Compound & Symmetry & Method & Modulus of elasticity in shear [GPa] & E-modulus [GPa] & Poisson's ratio (μ) & Mass per unit volume [g/cm3] & Bulk modulus [GPa] & A^U \\
\hline
Ir3 Ni1 Sc4 & I4/mmm, tetragonal & DFT-r2SCAN & 65.3 & 173 & 0.32 & 10.3 & 161 & 0.39 \\
TiTa2Nb & F-43m & DFT-r2SCAN & 35.6 & 99.5 & 0.40 & 11.7 & 162 & 0.02 \\
NiAl2GeO6 & R3 & r²SCAN+U & 134 & 338 & 0.26 & 5.18 & 237 & 0.14 \\
Y2ScZrAs4 & P2/m & DFT-r2SCAN & 64.3 & 157 & 0.22 & 5.70 & 95.0 & 0.55 \\
ordered Ta$_{0.75}$Nb$_{0.25}$Mn$_2$ & P3m1, trigonal & DFT-r2SCAN & 112 & 255 & 0.14 & 10.4 & 118 & 0.04 \\
Ag3 F8 In1 & P1, triclinic & DFT-r2SCAN & 9.2 & 25.2 & 0.37 & 4.80 & 28.9 & 1.8 \\
Ag1 Au1 Ba1 Zn1 & R3m, rhombohedral & DFT-r2SCAN & 20.0 & 52.8 & 0.32 & 8.16 & 48.4 & 0.39 \\
Ag2 Ca3 P4 Zn2 & P-3m1, trigonal & DFT-r2SCAN & 40.8 & 103 & 0.26 & 4.40 & 67.9 & 0.19 \\